Within r2SCAN, N-site-doped GaN (P63mc, [P]/([P]+[N]) = 2.78%, N_P = 1.2×10²¹ cm⁻³) (non-SOC calculation, ordered array of neutral impurities, host at its undoped r2SCAN lattice constants) (remark: not checked against measurements) is found to have a change in VBM energy due to doping, with the host atom cores as reference of 0.324 eV, a retained spectral weight at the valence band maximum (VBM) of 52 %, a fraction of the valence band edge state on phosphorus of 18 %, a ΔE_CBM (doped minus undoped, host cores aligned) of 0.080 eV, a spectral weight P_Km(k) of the conduction band edge state of 96 % and a P character of the CBM of 0.9 %.

Within r²SCAN on PBEsol geometries, S replacing Mo at a ⟨100⟩ dislocation of edge character in Mo (Im-3m) (b = ⟨100⟩, line direction ⟨011⟩, slip plane (011), defect spacing of 8.9 Å along the line) (remark: this method missed its lab check in other metals) is found to have a defect–dislocation binding energy, positive for attraction of 3.04 eV.

An O atom (bonded to 1 In, 1 Ga and 2 Zn at 1.91 to 2.14 Å) in amorphous multicomponent oxide with In, Ga and Zn cations in a mole ratio of 3:2:1 (defect-free, melt-quenched sample 3) was studied in HSE06 on r²SCAN geometries (remark: such values missed their lab check; a learned potential made the glass), where its C_Q(¹⁷O) equals -1.72 MHz.

Within r²SCAN+rVV10, the band of the antisymmetric Si-C stretch of CH3 bonded to Si (mixed with the rock of CH3 bonded to Si; one mode per cell) at the reacting site after the step SiMe3(NMe2) → SiMe3* + NMe2* on bare Ag(111) (1.2 nm² cell) (remark: such values missed their lab check in r2SCAN+rVV10; the product may have lower forms) is found to have a harmonic wavenumber of 670 1/cm.

Within ωB97M-V/SMD//B3LYP-D4, Mo-N scission by HCl at an oxidized Mo nitride surface (aqueous, cluster model MoO2(OH)-NHMoO2OH) (reactants plus 3 explicit H2O, preformed etchant complex conc. 1 M, incoming group attaches to the metal first) (remark: this method missed its lab check; the metal has fewer neighbors than in many solids, so may react far more easily than its film; the metal may hold too few waters; ωB97M-V's barriers on metals are below measured ones; forms with a further bridge, which can be much lower, were left out) is found to have a gas-phase electronic term ΔE‡_gas of the Gibbs energy of activation at 25 °C of -9.3 kJ mol⁻¹, a continuum solvation contribution to the Gibbs energy of activation at 25 °C of 42.4 kJ mol⁻¹, a ZPE contribution to ΔG‡ at 25 °C of -8.1 kJ mol⁻¹, a thermal enthalpy component of the free energy barrier at 25 °C of -2.8 kJ mol⁻¹ and an entropic contribution (−TΔS‡) to the Gibbs free energy of activation at 25 °C of 4.8 kJ mol⁻¹.

Within PBE0-D3(BJ)/SMD//B3LYP-D4, hydrolytic cleavage of the germanium–silicon bond of the SiGe model compound Ge(SiH3)(OH)F-SiH3 by H2O in an aqueous medium (associative reaction in pure water with 3 more waters included explicitly) (remark: this method missed its lab check) is found to have a ΔG_RC relative to isolated reactants (T = 25 °C) of 10.9 kJ mol⁻¹, a G(first intermediate, adduct) − G(separated reactants) at 25 °C of 60.5 kJ mol⁻¹, a free energy of the second transition state (Ge–Si bond breaking) relative to the isolated reactants at 25 °C of 150.5 kJ mol⁻¹, a ΔG(separated reactants → Int2) at 25 °C, with the bond cleaved and a new substituent on the central atom of 145.5 kJ mol⁻¹ and a relative free energy of the product complex (PC) at 25 °C, with the sum of the isolated reactants set to zero of 2.2 kJ mol⁻¹.

An O atom (bonded to 1 Ga at 1.84 Å and 2 Zn at 1.89 to 1.92 Å; 2.7 Å from the defect's centre; 1.4 Å into the amorphous InGa3Zn2O8 from the interface) at a Ga vacancy with added H (charge -2; 1.6 Å into the amorphous InGa3Zn2O8 from the interface) in a stack of a-Al2O3/a-InGa3Zn2O8 stack was studied in r²SCAN ΔSCF on HSE06 geometries (remark: atoms' shifts narrowly missed their lab check; one small model of the interface; includes a wider rearrangement of the stack; atoms move off their sites), where its O 1s chemical shift relative to the same atom in the absence of the defect equals -1.00 eV.

Si3H8(ads) → SiH3SiHSiH3(ads) + H(ads) on Si-terminated Mo3Si(110), N(CH3)2-precovered at 3.7 nm⁻² (in-plane cell area 1.35 nm²) was studied in harmonic transition-state theory on r²SCAN+rVV10//rev-vdW-DF2 (remark: the same calculation in rev-vdW-DF2 missed its lab check on clean surfaces' barriers; the layer rearranges into a higher form than its reference, and a lower one may exist; the search may have missed a lower arrangement of the layer), where its log10(reaction probability per collision from the gas) at 300 °C, site blocking by the layer ignored equals 0.0.

Within r²SCAN+rVV10//rev-vdW-DF2, the decomposition of AlH(CH3)2* to Al(CH3)2* + H* over Al/Ir-terminated IrAl(110) in the presence of coadsorbed PF3 (2.9 nm⁻²) (in-plane cell area 1.02 nm²) (remark: the same calculation in rev-vdW-DF2 missed its lab check on clean surfaces' barriers; a bond is so stretched that an adsorbate may be little more than its pieces; no saddle, as the path falls straight to the products) is found to have a maximum energy along the proposed reaction path, relative to the adsorbed reactant of 0.12 eV and an energy at the proposed path's maximum minus that of the non-interacting adsorbed products of 0.39 eV.

An O atom (bonded to 1 In and 2 Ga; 2.88 Å from the defect) at an O vacancy holding two H (charge 0; as two H on metals; the missing O was bonded to 2 Ga and 1 Zn; nearest metals Ga at 1.7 Å, Zn at 2.6 Å, Ga at 2.6 Å, Ga at 3.1 Å and Ga at 3.1 Å) in amorphous multicomponent oxide with In, Ga and Zn cations in a mole ratio of 1:2:1 was studied in r2SCAN (remark: not checked against measurements; a learned potential made the glass; includes a lasting rearrangement of the glass; with the core hole its sign may differ), where its ΔE_B(O 1s, initial state) with respect to the pristine-film O average equals 0.25 eV and its initial-state chemical shift of the O 1s XPS binding energy from the same atom's defect-free value equals 0.47 eV.

NiI on Al-terminated Ni2Al3(10-11) was studied in r²SCAN+rVV10//rev-vdW-DF2 (remark: the same calculation in rev-vdW-DF2 missed its lab check), where its formation energy relative to Ni(s), HI(g) and H2(g) equals -2.56 eV.

Within r2SCAN, GaAlAs2 (P-4m2) with Si on 12.5% of the Ga sites (1.4×10²¹ cm⁻³) (ordered alloy, periodic array of neutral dopants, at the undoped r2SCAN lattice, no spin-orbit coupling) (remark: the same calculation in HSE06 missed its lab check) is found to have an optical band gap widening of the undoped host with the same number of electrons in the rigid-band model of 0.504 eV, an optical effective mass m*_opt from rigidly filling the undoped host's conduction band with as many electrons of 0.366 mₑ and an unscreened plasma frequency ħω_p (rigid-band model of the undoped host, same electron density) of 2.27 eV.

Within r²SCAN on r²SCAN+rVV10 geometries, a C atom (in C7H9Ru; bonded to H, 2 C and Ru; one of 4 alike) of the adsorbed product of the step Ru(EtCp)2 → Ru(EtCp)* + EtCp* on bare (111)-oriented iridium surface (adsorbed at a surface density of 0.98 × 10¹⁴ per cm²) (remark: the product may have lower forms) is found to have a net Bader charge of the carbon atom in the ground state of -0.15 e, a net Bader charge of the core-ionized carbon atom, core-hole charge included of -1.23 e, a number of electrons gained by the adsorbate on core-hole formation from Bader analysis, which overestimates the charge transfer of 0.87 and a CLS_max − CLS_min for C 1s over like atoms (initial state) of 0.06 eV.

Within binary-encounter-Bethe (BEB) theory on G0W0 levels//ωB97X-D3(BJ), gaseous MnCl3 (name: manganese trichloride) (remark: not checked against measurements) is found to have a k_iz (Maxwellian, T_e = 2 eV) of 2.1e-16 m³/s, a k_iz (Maxwellian, T_e = 3 eV) of 2.2e-15 m³/s, a k_iz (Maxwellian, T_e = 5 eV) of 1.6e-14 m³/s and a k_iz (Maxwellian, T_e = 10 eV) of 9e-14 m³/s.

Within RPBE ΔSCF on r²SCAN+rVV10 geometries, a surface W atom (bonded to 10 W, and to C of the adsorbate; 0.1 Å above the adsorbate-free surface's top heavy atom; one of 2 alike) beside the adsorbed product of the step Ni(CO)4 → Ni(CO)3* + CO* on bare (110)-oriented tungsten surface (adsorbed at a surface density of 0.88 × 10¹⁴ per cm²) (remark: its lab check passed, but had no case like this; the product may have lower forms) is found to have a W 4f7/2 core-level binding energy (CLBE, Fermi-level reference, aligned to one measured peak) of 31.29 eV and a W 4f7/2 CLS relative to the substrate component of -0.10 eV.

An isolated 1.17 nm thick (110) slab of Nb (Im-3m) (5-atomic-layer slab, ordered H adsorption on the top side at a coverage of 6.4 × 10¹⁴ atoms/cm²) was studied in PBEsol on rescaled r²SCAN geometries (remark: this method missed its lab check on elements' work functions), where its electron work function W, mean of the top and bottom sides equals 4.55 eV.

Within binary-encounter-Bethe (BEB) theory on Hartree-Fock orbitals with an ωB97M-V threshold, gaseous CoBr2 (name: cobalt dibromide) (remark: not checked against measurements) is found to have a k_iz (Maxwellian, T_e = 2 eV) of 2.6e-16 m³/s.

C1 Ta1 (Fm-3m) was studied in PBEsol on rescaled r²SCAN geometries (remark: not checked against measurements), where its bulk ballistic conductance per unit area along [1-21] at 300 K equals 1.12 ×10¹⁵ S/m².

Within r²SCAN+rVV10, the reaction Zn-O-H* + InMe3 → Zn-O-InMe2* + CH4 (next cycle's ligand exchange; following O-H* + ZnMe2 → O-ZnMe* + CH4 and then O-ZnMe* + H2O → O-Zn(OH)* + CH4; the grafted Zn is bonded to one O and one OH of the surface) on SiO2(101) (α-cristobalite, 4.9 single silanols/nm²) (in-plane supercell area of 1.63 nm²) (remark: this method missed its lab check on barriers; a lower path may exist; other bonds change too) is found to have an E_a,rev (from adsorbed products) of 1.65 eV.

Within ωB97X-D3(BJ), the product adduct in the gas-phase ligand-exchange reaction of PtHF5 with AlH3 to give PtH2F4 and AlH2F (triplet spin state) (remark: a species has a lower, rearranged form) is found to have a ΔS(298 K, 1 bar) relative to separated reactants of -144.0 J/(mol K).

Within r2SCAN, Si on Ga's site at the perfect screw dislocation in GaAs (F-43m) (Burgers vector 1/2⟨110⟩, line along ⟨110⟩, core structure: glide set, reconstructed with a double period, one defect per 16.0 Å of line) (remark: this method missed its lab check in Si) is found to have a defect–dislocation interaction energy, attraction counted as positive, Fermi energy 0.14 eV above the valence band edge of 0.20 eV and a defect–dislocation interaction energy, attraction counted as positive, Fermi energy 0.79 eV above the valence band edge of 0.73 eV.

Within HSE06-D3(BJ)//r²SCAN+rVV10, the etch reaction CoO(s) + 2 HCl(g) + NH3(g) → CoCl2(NH3)(g) + H2O(g) of periodic bulk crystal of CoO (Fm-3m) (remark: only r2SCAN+rVV10 has a lab check's verdict) is found to have an overall reaction energy per atom removed of -0.63 eV.

Within r2SCAN, a Zn atom (bonded to 4 O; 3.80 Å from the defect) at interstitial H (charge -1; as a hydroxyl; nearest metals Zn at 2.4 Å, In at 2.4 Å, Zn at 2.4 Å, In at 2.5 Å and Zn at 2.9 Å) in amorphous In-Ga-Zn oxide (In:Ga:Zn = 5:1:6) (remark: such values missed their lab check; a learned potential made the glass; the structure isn't a minimum in HSE06; it may ionize in a larger cell; metals trap two of the electrons, and in HSE06 such forms are almost never as stable as charge +1) is found to have a zinc-67 quadrupolar coupling C_Q of -22.8 MHz and an electric field gradient asymmetry parameter of 0.60.

A N-for-O substitution in C-type Sc2O3 (M_tot = 1 μ_B at q = +2, M_tot = 0 μ_B at q = +1) was studied in r²SCAN + one-dimensional multiphonon theory with HSE06 coupling (remark: other routes probably dominate; such values missed their lab check badly, and real capture can be far faster), where its σ_n (direct multiphonon, 300 K, q = +2) equals 2e-22 cm².

Within transition-state theory on r²SCAN+rVV10, one N2 molecule in Si-rich a-SiN:H with 13 at.% H (Si52N56H16 model) (at one cell's bottleneck, in a ring of 6 Si and 3 N atoms, centred 1.44 Å from the nearest atom of the undisturbed glass, closest contact N to N 2.18 Å) (remark: not checked against measurements; the glass is a bond-switching model; for the intact gas, which may also react with the glass; the gas is partly an ion, which semilocal DFT favours; uncertain by an order of magnitude or more; a real film may be far more permeable) is found to have a decimal logarithm of the permeability P (mol m⁻¹ s⁻¹ Pa⁻¹) of that simulation cell in the dilute-gas limit at 25 °C of -97.0, a decimal logarithm of the permeability P (mol m⁻¹ s⁻¹ Pa⁻¹) of that simulation cell in the dilute-gas limit at 200 °C of -67.0 and a decimal logarithm of the permeability P (mol m⁻¹ s⁻¹ Pa⁻¹) of that simulation cell in the dilute-gas limit at 400 °C of -51.8.

A Cl atom (bonded to 2 Zn of the surface) of reacted AlMe2Cl (split into C2H6Al (on F, O and Zn) and Cl (on Zn)) on fluorinated wurtzite-phase ZnO(10-10) carrying 11.9 F/nm² (adsorbed at a surface density of 0.75 × 10¹⁴ per cm²) was studied in r²SCAN ΔSCF on r²SCAN+rVV10 geometries (remark: not checked against measurements; the surface is metastable, as it has a lower form; other products may be lower), where its Cl 2p3/2 core-electron binding-energy shift relative to molecular dimethylaluminium chloride in the gas phase, Cl bound to Al equals 0.10 eV, its initial-state part of the Cl 2p3/2 shift (relative to Cl bonded to Al in gaseous AlMe2Cl) equals 1.72 eV and its final-state (screening) part of the Cl 2p3/2 shift (relative to Cl bonded to Al in gaseous AlMe2Cl) equals -1.62 eV.

Interstitial Ag in rutile GeO2 (P42/mnm) (in the lowest form on its migration path) was studied in PBEsol (remark: a rival form or path lies close; not checked against measurements), where its minimum eigenvalue of the elastic dipole tensor P(q = +1), electron chemical potential at the VBM (positive for a defect that expands the host) equals 17.5 eV, its P_2 (principal elastic dipole components ordered P_1 ≤ P_2 ≤ P_3, positive = expansive), q = +1, E_F = E_VBM equals 30.1 eV and its largest principal value of the elastic dipole tensor in charge state +1 with the Fermi level at the VBM (positive for lattice expansion) equals 30.1 eV.

Within r2SCAN, K_Ta in a-Ta50N32O18 (average over sites) (remark: not checked against measurements; a learned potential made the glass; only 1 site gave a value; sites were chosen for an easy hop of the host's atom) is found to have a vacancy exchange barrier with a neighboring Ta vacancy of 0.18 eV.

Within r²SCAN+rVV10, a capacitor stack at 0 V (film: wurtzite Al0.86B0.14N (0001), both electrodes: Mo-terminated MoN (0001)) (8 cation planes thick, ordered alloy with zigzag chains of the rarer cation, NiAs-type MoN strained to fit the film, single domain) (remark: not checked against measurements) is found to have a bulk-averaged out-of-plane polar cation–anion offset Δz_bulk of 0.56 angstrom.

Within LAK ΔSCF on r²SCAN geometries, an O atom (neighbours Ga at 1.83 Å (which has 4 O), In at 2.04 Å (5 O), In at 2.12 Å (5 O); 2.56 Å from the defect) at interstitial H (charge -1; as H on metal; nearest metals Ga at 1.7 Å, In at 1.9 Å, Ga at 3.1 Å, Ga at 3.2 Å and In at 3.2 Å) in amorphous In-Ga mixed oxide with a molar In-to-Ga ratio of 1:2 (remark: not checked against measurements; a learned potential made the glass; usually not the lowest form at this charge; includes a lasting rearrangement of the glass; without the cell's charged background, about 0.2 eV higher per unit of positive charge) is found to have a ΔE_B(O 1s) with respect to the pristine-film O average of -0.02 eV.

Within r²SCAN ΔSCF on r²SCAN+rVV10 geometries, a Ti atom (in I3Ti; bonded to 3 I, and to 2 O of the surface) of reacted TiI4 (split into I3Ti (on Hf and O) and I (on Hf)) on pristine monoclinic HfO2(-111) (adsorbed at a surface density of 0.76 × 10¹⁴ per cm²) (remark: not checked against measurements; other products may be lower; less sure, as electrons probably drifted into a level that the hole pulls down; less sure for a transition metal in a compound) is found to have a core-level Ti 2p3/2 binding-energy shift (relative to Ti bonded to 4 I in gaseous titanium tetraiodide) of -0.83 eV and a final-state (screening) part of the Ti 2p3/2 shift (relative to Ti bonded to 4 I in gaseous titanium tetraiodide) of -0.81 eV.

The reaction La-O + NH3 → La-NH2 + H-O of one molecule with one La-O bond in amorphous La2O3 (at one 2.55 Å bond picked for a low transition state, with the attacked La bonded to 6 O, and the leaving O to 4 La at angles of 89°, 94° and 122° to the bond) was studied in PBE0-D3(BJ) on r²SCAN+rVV10 geometries (remark: a learned potential made the glass), where its calculated zone-center band gap of the bare supercell before adding the molecule equals 5.65 eV and its calculated Γ-point electronic gap of the cell in the initial state (molecule in place, not yet reacted) equals 5.61 eV.